DFT results

formula; symmetry; case; method; lattice part of the thermal conductivity parallel to c at 300 K (Boltzmann transport theory, HSE06 hybrid DFT) [W m⁻¹ K⁻¹]
Li2O; No. 141; temperature: 300, grain: 20; hybrid DFT (HSE06); 13.16
SnF4; No. 139; temperature: 300; HSE06+D3; 1.75